rev-vdW-DF2 gives the reaction Ru(acac)2(CO)2* → Ru(acac)(CO)2* + acac* on Ru(10-11) (acac: acetylacetonate) (remark: this method missed its lab check) an activation barrier relative to the adsorbed reactant of 0.17 eV and an ETS − E(gas-phase reactant) of -4.40 eV.